formula, symmetry, system, functional, remark, magnetization M [μB/atom]
monoclinic intermetallic Fe₂CoNi (010) surface, Cm, 6.3 Å slab, r²SCAN+rVV10, -, 2.13
BaSr2CdFe2O6, Cm, -, vdW-DF-cx, -, 0.52
hexagonal FePd (iron palladium), P6̄m2, "(112̄0) surface plane, 6.8 Å slab", DFT-PBE, -, 1.69
tetragonal titanium iron antimonide (TiFeSb₄), I422, "(100) surface plane, 10.0 Å slab", WC, -, 0.36
orthorhombic manganese zinc sulfide (Mn₂ZnS₃), Immm, "(001) surface plane, 16.0 Å slab", DFT-PBEsol, not the ground state, 1.45
orthorhombic ordered MnP₀.₅As₀.₅, Pmc2₁, -, DFT-PBEsol, -, 0.75
brucite-type H₂NiO₂, -, "ultrathin sheet, 2L", rev-vdW-DF2, -, 0.40
PdCo3Ni3AgIn4, Pm, -, DFT (r2SCAN), -, 0.49
GdPd3, Pm-3m, "(111) surface, 9.4 Å film", DFT-PBE, -, 1.80
intermetallic RhCo, -, "thin film exposing the (100) face, t_film ≈ 8 Å, surface ∥ parent {0001}_hex, Al replacing the outermost Co", AM05, -, 0.53
tetragonal intermetallic Mn₂ZnAl (110) surface, P4/mmm, 7.7 Å slab, DFT-PBEsol, -, 1.46
hexagonal intermetallic Fe₆PtNi, P6̄m2, -, DFT-PBEsol, doubtful: it relaxed to a cell whose proportions differ from the given one's by over 8%, 0.77